Crystal  Case  Functional  Remark  Surface stress σs parallel to the 5.08 Å side of the cell (+ tensile, − compressive) [N/m]  Surface stress τ transverse to the 5.08 Å unit-cell edge (τ > 0 tensile) [N/m]  Magnitude of the surface stress fxy (x along the 5.08 Å cell edge) [N/m]
substrate-free ZrO2 film 6 cation layers thick, cut parallel to the (100) plane of the antipolar Pbca crystal  indexed with a = 10.1 Å, b = 5.3 Å, c = 5.1 Å, coverage of 3 H2O per 27 Å² on each surface  r2SCAN+rVV10  not checked against measurements  -1.23  -1.13  0.31